Relaxed structures from a DFT study of interstitial H near the interface of HfO2 on Ge(001)

They can include metastable forms and reference structures, such as a clean host or a free molecule. Learned potentials proposed many of the starting structures, and made any amorphous part.

A periodic cell (Ge88H5Hf37O86, charge -1), relaxed in r2SCAN:
216
Lattice="11.3521 0 0 0 11.3521 0 -0.0988 -0.4446 27.7928" pbc="T T T"
Ge 0.349 2.409 0.487
Ge 8.172 5.487 0.536
Ge 5.886 7.917 0.509
Ge 11.131 8.714 0.478
Ge 2.659 0.025 0.631
Ge 5.118 3.193 0.646
Ge 3.3 4.953 0.639
Ge 8.829 11.232 0.695
Ge 9.837 6.984 1.695
Ge 7.097 9.755 1.724
Ge 4.211 1.348 1.945
Ge 1.461 4.058 1.947
Ge 4.202 6.859 1.925
Ge 6.937 4.056 2.031
Ge 1.321 9.861 1.992
Ge 10.098 1.363 2.087
Ge 11.297 5.572 3.174
Ge 5.676 11.196 3.207
Ge 2.791 8.376 3.277
Ge 8.495 8.382 3.257
Ge 8.494 2.716 3.359
Ge 5.641 5.567 3.45
Ge 2.782 2.645 3.455
Ge 0.026 11.227 3.525
Ge 7.075 1.238 4.704
Ge 9.91 4.197 4.719
Ge 1.361 6.947 4.675
Ge 4.245 9.813 4.69
Ge 4.211 4.113 4.801
Ge 7.086 7.019 4.768
Ge 9.877 9.774 4.768
Ge 1.425 1.284 4.918
Ge 5.67 2.683 6.146
Ge 2.777 5.559 6.137
Ge 11.323 8.358 6.142
Ge 11.308 2.761 6.186
Ge 8.502 5.602 6.175
Ge 5.652 8.428 6.161
Ge 2.874 11.199 6.231
Ge 8.477 11.224 6.154
Ge 4.189 6.995 7.542
Ge 4.287 1.305 7.629
Ge 9.876 1.318 7.575
Ge 7.065 4.146 7.557
Ge 1.389 4.169 7.59
Ge 9.918 6.994 7.624
Ge 1.386 9.775 7.577
Ge 7.08 9.846 7.584
Ge 5.708 -0.111 9.036
Ge 11.311 -0.123 8.963
Ge 2.822 2.751 8.99
Ge 8.492 2.766 8.999
Ge -0.008 5.571 9.018
Ge 5.609 5.572 8.95
Ge 2.788 8.37 9.009
Ge 8.514 8.474 9.011
Ge 1.41 1.278 10.344
Ge 7.032 7.038 10.314
Ge 7.129 1.337 10.444
Ge 4.202 4.194 10.443
Ge 9.943 4.152 10.43
Ge 4.229 9.816 10.364
Ge 1.358 6.985 10.473
Ge 9.966 9.836 10.503
Ge 2.759 -0.186 11.746
Ge 8.507 5.713 11.694
Ge 0.029 2.669 11.809
Ge 5.64 2.742 11.792
Ge 5.58 8.372 11.787
Ge 8.6 -0.007 11.915
Ge 2.733 5.575 11.918
Ge 0.091 8.481 11.969
Ge 7.159 4.201 13.022
Ge 4.092 1.35 13.103
Ge 6.999 9.933 13.082
Ge 1.267 4.138 13.316
Ge 9.904 7.03 13.288
Ge 4.059 7.09 13.328
Ge 10.011 1.423 13.45
Ge 1.206 10.199 13.407
Ge 5.805 5.728 14.297
Ge 5.455 -0.118 14.437
Ge 8.929 3.372 14.465
Ge 10.715 5.093 14.517
Ge 8.207 8.403 14.507
Ge 2.652 2.589 14.659
O 6.778 7.259 14.709
Ge 2.973 8.961 14.653
O 4.322 10.094 15.288
Ge 11.295 0.787 15.504
H 6.26 0.563 15.559
O 1.702 1.381 15.685
O 3.777 3.177 15.827
H 11.166 5.351 15.941
O 8.168 3.153 16.024
O 5.804 5.303 16.037
O 8.037 8.865 16.243
O 11.154 10.552 16.19
O 2.959 5.773 16.278
O 2.543 8.578 16.316
O 10.62 1.903 16.69
O 8.451 6.012 16.693
Hf 6.627 7.191 16.84
O 11.29 7.902 17.072
O 4.991 8.127 17.234
O 4.368 0.637 17.425
Hf 7.381 4.254 17.45
Hf 4.003 4.508 17.388
Hf 1.813 6.933 17.43
O 8.071 0.535 17.458
O 5.682 3.1 17.602
Hf 4.071 9.847 17.589
O 2.1 10.728 17.714
Hf 2.547 1.296 17.922
O 0.251 5.643 17.907
Hf 6.274 1.222 18.05
O 2.27 3.316 17.998
Hf 0.302 9.707 17.992
Hf 8.188 9.906 18.123
Hf 9.819 6.788 18.194
O 6.156 10.352 18.236
Hf 9.721 1.619 18.414
O 5.837 5.702 18.369
O 7.679 7.778 18.527
O 9.999 10.962 18.629
O 2.835 5.666 18.836
H 0.65 1.267 18.904
O 8.001 2.725 18.86
O 1.876 8.35 18.917
O 8.315 5.273 18.957
O 9.936 8.698 19.036
O 10.504 3.463 19.054
Hf 0.976 4.275 19.215
O 4.034 9.913 19.611
O 2.892 1.12 19.915
Hf 6.814 6.496 19.928
O 5.814 1 19.951
O 4.249 3.739 20
O 10.235 6.169 20.106
O 0.603 10.327 20.072
O 7.903 10.29 20.129
Hf 9.135 4.14 20.452
O 6.035 8.222 20.534
Hf 5.849 10.285 20.648
O 10.167 1.299 20.686
Hf 2.461 9.133 20.745
O 1.254 2.933 20.789
Hf 3.427 5.436 20.831
Hf 9.844 10.143 20.755
O 1.314 5.459 20.936
Hf 0.974 0.92 20.977
Hf 4.462 2.08 21.017
O 7.89 5.528 21.336
O 3.397 7.392 21.272
O 5.397 5.801 21.462
O 10.499 4.359 21.918
Hf 10.932 6.657 21.925
O 9.508 8.454 21.878
O 8.134 3.079 21.977
O 0.884 8.271 22.018
O 4.2 9.588 22.055
O 1.993 10.807 22.098
O 5.398 0.363 22.33
Hf 5.162 7.793 22.402
O 10.825 10.956 22.39
O 8.227 0.229 22.518
O 3.16 1.761 22.52
Hf 1.003 3.953 22.563
O 3.046 4.458 22.584
Hf 9.515 1.667 22.689
O 5.343 3.151 22.658
Hf 6.805 4.529 22.724
O 6.741 9.264 22.745
O 0.354 1.937 23.073
Hf 3.621 -0.133 23.376
O 9.537 6.418 23.416
O 6.756 6.743 23.361
O 0.759 5.821 23.502
Hf 0.635 9.692 23.457
Hf 8.382 8.177 23.645
Hf 6.761 -0.211 23.863
Hf 3.761 3.255 24.037
O 4.586 7.48 24.322
O 2.502 9.687 24.252
O 9.579 3.388 24.427
O 10.373 8.903 24.466
O 1.684 3.632 24.601
O 7.322 4.639 24.648
O 9.706 0.928 24.683
O 4.968 10.464 24.73
O 2.91 1.364 24.919
O 7.063 1.534 24.907
O 4.754 4.727 24.95
O 8.06 9.886 24.893
O 0.442 -0.335 25.139
Hf 0.912 1.649 25.064
Hf 9.296 5.367 25.091
Hf 6.052 6.291 25.281
Hf 1.412 5.69 25.439
O 8.092 7.021 25.487
Hf 3.659 8.807 25.623
Hf 9.84 10.486 25.616
Hf 8.63 2.272 25.801
O 2.199 7.448 25.82
O 10.965 5.696 26.145
O 11.012 2.299 26.641
O 5.255 7.797 26.665
O 8.619 4.091 26.939
O 2.498 4.754 26.881
O 8.664 0.44 27.016
H 5.492 2.348 27.032
H 0.392 7.912 26.979
O 3.334 9.928 27.256
O 1.484 0.809 27.631
O 6.699 6.015 27.617
O 9.927 9.638 27.615

A periodic cell (Ge88H5Hf37O86, charge -1), relaxed in r2SCAN:
216
Lattice="11.3521 0 0 0 11.3521 0 -0.0988 -0.4446 27.7928" pbc="T T T"
Ge 11.052 8.823 0.42
Ge 0.465 2.432 0.481
Ge 8.168 5.5 0.542
Ge 5.871 7.947 0.516
Ge 3.367 4.986 0.631
Ge 2.72 -0.009 0.655
Ge 8.727 0.024 0.692
Ge 5.166 3.212 0.702
Ge 9.83 7.031 1.665
Ge 7.088 9.796 1.732
Ge 1.516 4.095 1.944
Ge 4.231 1.361 1.972
Ge 10.117 1.431 2.043
Ge 4.213 6.886 1.954
Ge 1.303 9.872 1.977
Ge 6.965 4.099 2.088
Ge 11.31 5.605 3.145
Ge 5.683 11.21 3.234
Ge 2.773 8.391 3.28
Ge 8.496 8.417 3.25
Ge 8.529 2.744 3.379
Ge 2.813 2.688 3.467
Ge 5.648 5.603 3.485
Ge 0.013 11.272 3.496
Ge 7.096 1.256 4.713
Ge 9.933 4.238 4.725
Ge 1.36 6.961 4.681
Ge 4.233 9.833 4.697
Ge 4.229 4.138 4.831
Ge 7.096 7.06 4.784
Ge 9.877 9.81 4.762
Ge 1.422 1.323 4.904
Ge 11.325 8.389 6.131
Ge 5.692 2.701 6.155
Ge 11.32 2.797 6.202
Ge 2.776 5.577 6.155
Ge 8.513 5.633 6.18
Ge 5.643 8.451 6.177
Ge 2.866 11.23 6.22
Ge 8.473 11.233 6.178
Ge 4.291 1.319 7.621
Ge 9.882 1.336 7.575
Ge 1.397 4.204 7.63
Ge 7.084 4.162 7.56
Ge 4.194 7.005 7.561
Ge 9.926 7.031 7.618
Ge 1.389 9.802 7.569
Ge 7.062 9.856 7.622
Ge 11.313 -0.107 8.961
Ge 2.849 2.764 8.997
Ge 8.501 2.779 9.002
Ge -0.021 5.624 9.041
Ge 5.621 5.574 8.96
Ge 2.778 8.393 9.008
Ge 8.515 8.468 9.032
Ge 5.677 -0.091 9.066
Ge 1.386 1.325 10.331
Ge 7.049 7.013 10.342
Ge 7.119 1.357 10.441
Ge 9.933 4.186 10.429
Ge 4.193 9.815 10.398
Ge 4.228 4.194 10.463
Ge 1.352 7.046 10.504
Ge 9.939 9.881 10.504
Ge 2.737 -0.108 11.754
Ge 0.043 2.743 11.787
Ge 5.672 2.737 11.839
Ge 8.485 5.654 11.765
Ge 5.622 8.387 11.774
Ge 8.585 0.026 11.914
Ge 2.723 5.571 11.885
Ge -0.026 8.477 12.012
Ge 4.12 1.328 13.121
Ge 7.031 9.923 13.103
Ge 7.22 4.105 13.171
Ge 4.167 6.986 13.227
Ge 1.308 4.162 13.335
Ge 10.071 1.431 13.379
Ge 9.862 6.985 13.353
Ge 1.421 9.968 13.419
Ge 5.816 5.637 14.35
Ge 5.438 -0.192 14.449
Ge 8.155 8.339 14.546
Ge 2.73 2.626 14.63
Ge 9.093 3.322 14.586
Ge 10.799 5.113 14.595
Ge 3.167 8.743 14.608
O 6.744 7.2 14.739
Ge 0.315 0.315 14.954
O 4.391 9.935 15.259
H 6.238 0.528 15.542
O 1.667 1.408 15.562
O 3.991 3.239 15.619
H 11.229 5.436 16.015
O 5.793 5.243 16.067
O 8.651 2.9 16.248
O 2.557 8.403 16.173
O 2.947 5.682 16.308
O 8.05 8.761 16.271
O 10.757 -0.012 16.445
O 8.446 5.872 16.721
Hf 6.604 7.077 16.91
O 4.177 0.465 17.32
O 7.909 0.465 17.298
O 4.915 7.93 17.251
O 0.047 8.123 17.271
Hf 4.08 4.418 17.371
O 5.894 2.986 17.547
Hf 1.856 6.942 17.465
O 1.961 10.523 17.473
O 11.121 3.057 17.579
Hf 7.609 4.163 17.57
Hf 3.904 9.604 17.688
O 2.498 3.13 17.794
Hf 6.036 1.005 17.867
Hf 2.338 1.135 17.896
Hf 9.824 1.601 17.871
O 0.226 5.751 17.958
Hf 8.047 9.912 18.116
O 6.005 10.194 18.092
Hf 0.078 10.015 18.157
Hf 9.828 6.905 18.276
O 5.968 5.556 18.413
O 7.643 7.682 18.56
O 0.474 0.951 18.782
O 2.763 5.486 18.777
O 9.687 -0.189 18.922
O 8.455 2.738 18.869
Hf 0.946 4.089 18.861
O 2.438 8.276 18.856
O 9.733 8.888 18.879
O 8.47 5.218 19.096
H 10.631 4.134 19.607
O 3.971 10.019 19.696
O 5.763 0.941 19.826
O 2.833 1.083 19.858
O 4.283 3.718 19.858
Hf 6.858 6.399 20.005
O 0.626 10.081 20.085
O 7.639 10.154 20.095
O 10.24 6.679 20.157
Hf 9.134 3.879 20.599
O 5.961 8.123 20.561
O 1.271 2.971 20.653
Hf 5.725 10.225 20.707
Hf 0.872 0.949 20.828
Hf 3.343 5.393 20.757
Hf 2.448 9.066 20.792
O 10.198 1.884 20.862
Hf 4.424 2.059 20.86
O 1.259 5.505 20.926
Hf 9.464 10.233 20.918
O 3.352 7.306 21.347
O 7.867 5.335 21.413
O 5.37 5.741 21.473
Hf 10.99 6.677 21.949
O 10.47 4.495 22.007
O 9.414 8.548 21.962
O 4.104 9.491 22.136
O 1.953 10.858 22.075
O 10.811 -0.192 22.24
O 8.096 2.967 22.22
O 0.894 8.328 22.185
O 8.303 0.057 22.285
O 5.413 0.281 22.276
Hf 5.132 7.692 22.421
O 3.213 1.729 22.475
O 5.355 3.071 22.462
Hf 1.02 3.985 22.479
O 3.071 4.357 22.459
Hf 9.588 1.68 22.781
Hf 6.708 4.467 22.806
O 6.692 9.209 22.77
O 0.354 2.062 23.174
Hf 3.611 -0.137 23.343
O 6.774 6.664 23.421
Hf 0.57 9.874 23.437
O 0.847 5.805 23.53
O 9.602 6.478 23.494
Hf 8.355 8.157 23.706
Hf 6.807 -0.205 23.814
Hf 3.848 3.167 23.913
O 4.595 7.466 24.374
O 2.362 9.882 24.404
O 9.602 3.229 24.525
O 10.294 9.073 24.466
O 8.893 0.815 24.594
O 1.85 3.686 24.569
O 4.964 4.709 24.622
O 4.972 10.418 24.672
O 6.485 1.646 24.787
O 7.423 4.43 24.757
O 3.026 1.381 24.909
O 0.112 -0.015 25.029
O 7.893 9.775 24.98
Hf 1.072 1.799 25.101
Hf 9.397 5.295 25.08
Hf 6.078 6.277 25.324
Hf 1.492 5.715 25.427
O 8.112 6.882 25.542
Hf 8.081 2.453 25.61
Hf 3.674 8.866 25.59
Hf 9.635 10.6 25.614
O 2.205 7.502 25.809
O 11.038 5.651 26.155
O -0.034 2.501 26.663
O 5.255 7.795 26.668
O 2.755 4.832 26.81
H 0.266 8.026 26.89
O 8.446 0.583 27.033
O 8.6 4.048 26.998
H 5.554 2.378 27.082
O 3.451 9.889 27.323
O 1.533 0.743 27.643
O 9.834 9.767 27.611
O 6.651 6 27.655

A periodic cell (Ge88H5Hf37O86, net moment 1 μB), relaxed in r2SCAN:
216
Lattice="11.3521 0 0 0 11.3521 0 -0.0988 -0.4446 27.7928" pbc="T T T"
Ge 0.337 2.414 0.484
Ge 8.165 5.491 0.536
Ge 5.88 7.922 0.51
Ge 11.124 8.716 0.478
Ge 2.646 0.032 0.629
Ge 5.109 3.197 0.644
Ge 3.292 4.954 0.638
Ge 8.822 11.231 0.698
Ge 9.828 6.989 1.694
Ge 7.086 9.762 1.724
Ge 4.199 1.355 1.942
Ge 1.449 4.064 1.944
Ge 4.189 6.867 1.919
Ge 6.926 4.063 2.03
Ge 1.306 9.872 1.994
Ge 10.088 1.369 2.085
Ge 11.287 5.578 3.17
Ge 5.665 11.205 3.202
Ge 2.78 8.386 3.27
Ge 8.485 8.389 3.253
Ge 8.484 2.723 3.354
Ge 5.628 5.576 3.444
Ge 2.77 2.653 3.451
Ge 0.013 11.237 3.527
Ge 7.064 1.248 4.699
Ge 9.899 4.205 4.713
Ge 1.35 6.958 4.667
Ge 4.233 9.823 4.683
Ge 4.198 4.123 4.795
Ge 7.073 7.028 4.762
Ge 9.861 9.784 4.765
Ge 1.413 1.296 4.917
Ge 5.66 2.696 6.137
Ge 2.766 5.573 6.129
Ge 11.311 8.369 6.133
Ge 11.296 2.773 6.183
Ge 8.489 5.61 6.166
Ge 5.638 8.439 6.153
Ge 2.865 11.211 6.223
Ge 8.462 11.234 6.152
Ge 4.183 7.004 7.535
Ge 4.277 1.32 7.619
Ge 9.866 1.326 7.568
Ge 1.377 4.189 7.583
Ge 7.056 4.155 7.55
Ge 9.904 7.006 7.61
Ge 1.375 9.786 7.563
Ge 7.059 9.856 7.58
Ge 5.601 5.583 8.945
Ge 5.692 -0.092 9.034
Ge 11.303 -0.117 8.953
Ge 2.817 2.774 8.975
Ge 8.485 2.777 8.99
Ge -0.026 5.589 9.011
Ge 2.775 8.385 8.998
Ge 8.493 8.475 8.998
Ge 1.387 1.313 10.316
Ge 7.02 7.043 10.315
Ge 7.119 1.354 10.433
Ge 4.192 4.214 10.436
Ge 9.929 4.168 10.421
Ge 4.217 9.818 10.357
Ge 1.357 6.998 10.462
Ge 9.932 9.854 10.479
Ge 2.773 -0.106 11.722
Ge 8.491 5.709 11.702
Ge 0.026 2.697 11.796
Ge 5.633 2.756 11.781
Ge 5.584 8.397 11.785
Ge 8.584 0.005 11.905
Ge 2.718 5.586 11.919
Ge 0.006 8.449 11.946
Ge 7.174 4.169 13.03
Ge 4.111 1.374 13.12
Ge 7.004 9.941 13.089
Ge 1.272 4.142 13.321
Ge 9.879 7.006 13.319
Ge 4.09 7.079 13.302
Ge 1.339 10.038 13.3
Ge 10.053 1.389 13.416
Ge 5.829 5.711 14.311
Ge 5.464 -0.111 14.443
Ge 8.964 3.341 14.482
Ge 10.731 5.082 14.538
Ge 8.203 8.402 14.513
Ge 2.671 2.609 14.665
O 6.776 7.258 14.711
Ge 3.039 8.914 14.705
O 4.319 10.109 15.291
Ge -0.007 0.774 15.511
H 6.263 0.57 15.565
O 1.738 1.374 15.664
O 3.809 3.204 15.809
O 8.194 3.135 16.033
O 5.82 5.296 16.043
H 11.18 5.342 15.962
O 11.241 10.509 16.115
O 8.052 8.863 16.242
O 2.984 5.784 16.287
O 2.54 8.579 16.337
O 10.641 1.872 16.68
O 8.463 6.006 16.687
Hf 6.636 7.186 16.851
O -0.047 7.888 17.07
O 5.007 8.147 17.206
O 4.387 0.651 17.45
Hf 4.019 4.506 17.399
Hf 1.825 6.917 17.448
O 8.082 0.537 17.47
Hf 7.396 4.249 17.454
O 5.696 3.103 17.61
Hf 4.109 9.864 17.636
O 2.125 10.73 17.721
O 0.262 5.63 17.907
Hf 2.565 1.294 17.964
O 2.283 3.311 17.988
Hf 0.335 9.693 17.976
Hf 6.295 1.229 18.088
Hf 8.198 9.903 18.122
Hf 9.832 6.778 18.197
O 6.172 10.36 18.23
Hf 9.735 1.607 18.421
O 5.844 5.71 18.368
O 7.69 7.778 18.529
O 10.034 10.942 18.568
O 2.843 5.654 18.843
H 0.658 1.267 18.909
O 8.008 2.718 18.861
O 1.893 8.35 18.92
O 10.508 3.455 19.046
O 8.319 5.272 18.956
O 9.959 8.684 19.037
Hf 0.985 4.261 19.22
O 4.062 9.914 19.642
O 2.899 1.108 19.939
Hf 6.82 6.5 19.938
O 5.832 0.988 19.985
O 4.251 3.723 20.008
O 10.247 6.157 20.104
O 0.617 10.322 20.063
O 7.934 10.292 20.128
Hf 9.142 4.141 20.452
O 6.041 8.222 20.541
O 10.159 1.275 20.667
Hf 9.877 10.103 20.734
Hf 5.886 10.285 20.71
O 1.251 2.921 20.791
Hf 3.434 5.423 20.841
Hf 2.469 9.131 20.759
O 1.321 5.445 20.935
Hf 0.964 0.911 20.989
Hf 4.471 2.072 21.047
O 7.902 5.534 21.337
O 3.399 7.384 21.272
O 5.404 5.795 21.461
O 10.504 4.353 21.919
Hf 10.933 6.647 21.93
O 9.504 8.44 21.871
O 8.134 3.083 21.965
O 0.878 8.27 22.014
O 4.189 9.58 22.079
O 1.982 10.804 22.11
O 5.38 0.363 22.359
Hf 5.154 7.79 22.409
O 10.806 10.943 22.381
O 8.174 0.265 22.535
O 3.154 1.763 22.537
Hf 1.006 3.943 22.566
O 3.049 4.454 22.594
Hf 9.499 1.658 22.685
O 5.345 3.152 22.674
Hf 6.81 4.53 22.721
O 6.73 9.286 22.727
O 0.346 1.925 23.073
Hf 3.605 -0.135 23.398
O 9.536 6.416 23.419
O 6.754 6.754 23.36
O 0.76 5.815 23.501
Hf 0.624 9.687 23.462
Hf 8.377 8.174 23.643
Hf 6.745 -0.2 23.901
Hf 3.76 3.255 24.056
O 4.579 7.477 24.325
O 2.485 9.68 24.266
O 9.56 3.383 24.425
O 10.36 8.901 24.463
O 1.678 3.625 24.602
O 7.311 4.645 24.645
O 9.676 0.92 24.677
O 4.953 10.457 24.748
O 2.904 1.359 24.935
O 7.031 1.539 24.949
O 8.045 9.877 24.894
O 4.744 4.73 24.97
O 0.423 -0.334 25.135
Hf 0.907 1.647 25.069
Hf 9.289 5.365 25.093
Hf 6.046 6.293 25.284
Hf 1.406 5.685 25.442
O 8.088 7.02 25.486
Hf 3.649 8.801 25.633
Hf 9.825 10.484 25.616
Hf 8.621 2.271 25.807
O 2.194 7.438 25.833
O 10.959 5.693 26.145
O 10.995 2.297 26.638
O 5.253 7.801 26.666
O 8.609 4.093 26.94
O 2.484 4.736 26.88
O 8.658 0.435 27.018
H 5.483 2.348 27.032
H 0.393 7.911 26.983
O 3.32 9.923 27.264
O 1.471 0.814 27.626
O 6.693 6.021 27.62
O 9.918 9.634 27.617

A periodic cell (Ge88H5Hf37O86, charge +1), relaxed in r2SCAN:
216
Lattice="11.3521 0 0 0 11.3521 0 -0.0988 -0.4446 27.7928" pbc="T T T"
Ge 0.316 2.446 0.48
Ge 5.815 7.948 0.527
Ge 11.098 8.721 0.482
Ge 2.618 0.07 0.611
Ge 5.071 3.236 0.64
Ge 3.235 4.997 0.633
Ge 8.094 5.517 0.573
Ge 8.794 11.215 0.751
Ge 9.804 6.994 1.703
Ge 7.057 9.756 1.747
Ge 4.188 1.373 1.931
Ge 4.157 6.876 1.945
Ge 1.433 4.072 1.96
Ge 1.288 9.894 1.983
Ge 10.086 1.372 2.091
Ge 6.888 4.065 2.057
Ge 11.275 5.587 3.178
Ge 5.652 11.22 3.204
Ge 2.763 8.41 3.277
Ge 8.471 8.39 3.266
Ge 8.482 2.729 3.361
Ge 2.768 2.662 3.453
Ge 5.608 5.588 3.464
Ge 0.01 11.248 3.537
Ge 7.069 1.243 4.704
Ge 9.907 4.207 4.722
Ge 1.35 6.964 4.672
Ge 4.235 9.831 4.688
Ge 4.197 4.122 4.806
Ge 7.075 7.027 4.774
Ge 9.862 9.784 4.769
Ge 1.421 1.302 4.92
Ge 5.674 2.698 6.135
Ge 2.777 5.578 6.136
Ge 11.321 8.373 6.134
Ge 11.317 2.78 6.193
Ge 8.505 5.613 6.17
Ge 5.651 8.446 6.158
Ge 2.875 11.219 6.221
Ge 8.472 11.227 6.162
Ge 7.084 4.148 7.542
Ge 4.21 6.999 7.537
Ge 4.298 1.314 7.611
Ge 9.891 1.321 7.563
Ge 1.411 4.187 7.602
Ge 9.931 7.002 7.613
Ge 1.401 9.783 7.555
Ge 7.085 9.837 7.602
Ge -0.018 -0.123 8.941
Ge 5.648 5.579 8.936
Ge 5.713 -0.092 9.023
Ge 2.868 2.765 8.989
Ge 8.517 2.775 8.977
Ge 0.009 5.594 9.015
Ge 2.809 8.388 8.985
Ge 8.533 8.45 9.024
Ge 1.418 1.301 10.309
Ge 7.08 6.99 10.347
Ge 4.258 9.81 10.348
Ge 7.143 1.353 10.405
Ge 4.268 4.21 10.44
Ge 9.972 4.159 10.407
Ge 1.393 7.018 10.455
Ge 9.968 9.866 10.479
Ge 2.836 -0.106 11.698
Ge 0.052 2.683 11.772
Ge 5.738 2.773 11.804
Ge 8.561 5.647 11.755
Ge 5.656 8.39 11.759
Ge 8.597 0.02 11.868
Ge 2.786 5.593 11.868
Ge 0.038 8.446 11.942
Ge 4.218 1.343 13.078
Ge 7.073 9.92 13.078
Ge 7.327 4.08 13.171
Ge 1.345 4.155 13.243
Ge 4.215 7.019 13.251
Ge 9.943 7 13.335
Ge 1.542 9.893 13.28
Ge 10.082 1.345 13.376
Ge 5.957 5.704 14.257
Ge 5.524 -0.155 14.428
Ge 2.673 2.543 14.52
Ge 10.872 5.101 14.533
Ge 8.28 8.408 14.537
Ge 9.207 3.273 14.625
O 6.875 7.242 14.713
Ge 3.212 8.768 14.679
Ge 0.341 0.067 14.776
O 4.365 10.076 15.252
O 1.575 1.309 15.383
H 6.319 0.544 15.535
O 3.505 2.856 16.016
O 5.868 5.273 15.976
H -0.009 5.353 15.953
O 3.002 5.662 16.206
O 11.016 10.718 16.212
O 2.603 8.508 16.293
O 8.123 8.83 16.274
O 8.882 2.956 16.368
O 8.557 5.919 16.702
Hf 6.677 7.162 16.854
O 0.019 7.856 17.071
O 5.107 8.213 17.148
O 8.067 0.47 17.348
O 4.426 0.583 17.353
O 5.778 3.069 17.364
Hf 7.519 4.195 17.437
Hf 4.136 4.542 17.385
Hf 1.921 6.851 17.427
Hf 2.522 1.463 17.489
O 2.134 10.788 17.541
Hf 4.076 9.89 17.643
Hf 0.378 9.735 17.917
Hf 6.29 1.203 18.038
O 0.391 5.558 17.971
Hf 9.689 1.654 18.194
O 0.494 1.763 18.177
O 2.526 3.439 18.155
Hf 9.931 6.724 18.19
Hf 8.217 9.894 18.15
O 5.926 5.676 18.285
O 6.209 10.331 18.367
O 7.74 7.736 18.545
O 3.24 5.912 18.739
O 9.997 11.024 18.679
O 7.862 2.609 18.774
O 1.933 8.381 18.848
O 10.2 3.557 18.857
O 8.248 5.197 19.012
O 10.025 8.688 18.978
Hf 0.804 3.86 19.069
O 2.979 1.256 19.61
O 4 9.945 19.651
Hf 6.813 6.471 19.931
O 0.714 10.385 19.936
O 5.872 0.981 19.97
O 4.467 3.732 19.983
O 10.232 6.19 20.105
O 8.004 10.26 20.202
Hf 9.057 4.057 20.509
O 5.992 8.196 20.522
H 8.602 1.299 20.603
O 9.503 1.672 20.552
O 1.393 5.048 20.663
Hf 3.416 5.355 20.69
Hf 2.445 9.013 20.736
Hf 9.947 9.933 20.704
Hf 5.894 10.254 20.69
Hf 1.453 0.831 20.754
O 0.733 2.649 20.803
Hf 4.527 2.066 20.996
O 7.882 5.548 21.37
O 5.366 5.79 21.449
O 3.269 7.276 21.358
O 10.428 4.384 21.942
O 0.649 8.346 21.9
O 9.363 8.36 21.871
Hf 10.746 6.641 21.979
O 4.148 9.527 22.046
O 8.001 3.15 22.071
O 1.946 10.671 22.055
O 10.698 -0.307 22.248
O 2.937 1.592 22.187
O 5.308 0.354 22.336
Hf 5.09 7.756 22.387
Hf 0.966 3.893 22.502
O 3.012 4.302 22.466
O 8.043 0.452 22.608
O 5.279 3.096 22.703
Hf 6.707 4.575 22.733
O 6.686 9.311 22.716
Hf 9.439 1.79 22.863
Hf 3.546 -0.177 23.335
O 0.188 2.055 23.335
O 0.772 5.813 23.352
O 6.683 6.775 23.372
Hf 0.513 9.789 23.406
O 9.44 6.406 23.499
Hf 8.274 8.189 23.674
Hf 6.673 -0.173 23.917
Hf 3.74 3.314 24.049
O 4.52 7.51 24.318
O 2.362 9.715 24.256
O 10.273 8.962 24.409
O 9.311 3.345 24.459
O 1.7 3.681 24.59
O 7.14 4.679 24.682
O 4.855 10.429 24.708
O 9.442 0.902 24.751
O 2.955 1.402 24.764
O 7.947 9.878 24.926
O 4.59 4.797 24.974
O 0.305 -0.244 25.077
O 6.807 1.529 25.081
Hf 0.953 1.7 25.152
Hf 9.142 5.338 25.156
Hf 5.953 6.339 25.309
Hf 1.356 5.701 25.376
O 7.983 7.037 25.522
Hf 3.568 8.83 25.605
Hf 9.736 10.491 25.637
O 2.113 7.461 25.765
Hf 8.414 2.231 25.895
O 10.894 5.676 26.039
O 10.974 2.351 26.642
O 5.149 7.818 26.69
O 2.367 4.825 26.909
H 5.466 2.386 27.034
O 8.512 4.104 26.967
H 0.347 7.904 26.977
O 8.572 0.431 27.085
O 3.254 9.959 27.228
O 1.484 0.882 27.569
O 6.623 6.042 27.645
O 9.881 9.639 27.625
